Computed values

[rev-vdW-DF2] CH2CC(ads) on Ru(10-11): shortest bond from adsorbate C to surface Ru = 2.02 Å, longest C-C bond length within the adsorbate = 1.41 Å, longest C-H bond length within the adsorbate = 1.10 Å